[DFT (PBEsol)] monoclinic Au2 Ga4 Sr3 in C2/m: density of states within about 0.2 eV of the Fermi level = 0.485 states/eV per atom, shear modulus (Hill average) = 23.89 GPa, Young's modulus (Hill average) = 60.29 GPa, Poisson's ratio (Hill average) = 0.262, longitudinal speed of sound in a polycrystal = 3.203 km/s, transverse speed of sound in a polycrystal = 1.819 km/s
[DFT (PBEsol)] W6Mo in Fmmm, Ta substituting for Mo, 25% Ta: density of states within about 0.4 eV of the Fermi level = 0.471 states/eV per atom
[GAM] A15 Cr3Rh in Pm-3n, iron-on-rhodium substitution, 1 out of 8 (remark: doubtful: it includes the strain energy of another functional's geometry): substitution energy = 3.7 eV
[r2SCAN+rVV10] tetragonal Cu5 Rh1(110) in P4/mmm, 5.5 Å thick film (remark: doubtful): density of states within about 0.2 eV of the Fermi level = 0.801 states/eV per atom
[DFT (r2SCAN)] tetragonal Mg1 Nb2 Rh3(110) in P4/mmm, 6.2 Å thick film: mean distance to the nearest neighbour = 2.633 Å, distance between the film's outermost nuclei = 4.718 Å, shortest distance between two atoms = 2.569 Å
[rev-vdW-DF2] trigonal As1 In6 P4 Sb1 in P3m1, neutral antimony-on-indium antisite defect (site 5 of 6), periodic cell with 36 atoms (remark: doubtful): net spin moment of the cell = 0.204 μB, largest spin moment on one atom = 0.028 μB
[hybrid DFT (HSE06)] In2Al2PAs3 in P3m1: lattice constant a = 4.115 Å, lattice constant c = 13.57 Å, density = 4.501 g/cm³, mean distance to the nearest neighbour = 2.489 Å, shortest distance between two atoms = 2.383 Å
[MS-PBEl] Hf1 Rh1 Si1, film with its surfaces parallel to the (100) planes, approximately 13 Å thick: work function = 2.9 eV